Calculated properties

Within DFT (r2SCAN), tetragonal Cu4GaNi15 (No. 123) is found to have a zz component of the Ga electric-field-gradient tensor in its principal axis system of -0.44 ×10²¹ V/m², a η_Q(Ga) of 0.00, a Ga NQCC (absolute value) of 1.83 MHz and a highest pure quadrupole resonance frequency of gallium of 0.915 MHz.